Simulation summary

We ran N12-SX on the (11-20) surface of trigonal ordered Cs$_{0.5}$Na$_{2.5}$Bi [P3m1] (5.4 Å film) and found that its computed band gap is 0.48 eV. When tetragonal ordered Hf$_{0.6}$Zr$_{0.4}$C [I4/mmm] is calculated with DFT (r2SCAN), the formation energy is -1.11 eV/atom.